{"compound": "polar orthorhombic (Pca21) ZrO2 with Ca on 3.12% of the cation sites and compensating vacancies on 1.56% of the O sites", "system": "(111) film at +1% biaxial strain, one quasi-random Zr31CaO63 cell", "method": "r2SCAN", "remark": "not checked against measurements", "average clamped static dielectric constant": 27.1, "out-of-plane static dielectric constant at fixed strain": 26.9, "orientationally averaged ε∞": 4.96, "static dielectric constant along the long a axis at fixed strain": 22.4, "static dielectric tensor component ε22 at constant strain": 28.8, "static dielectric constant along the polar c axis at fixed strain": 30.0}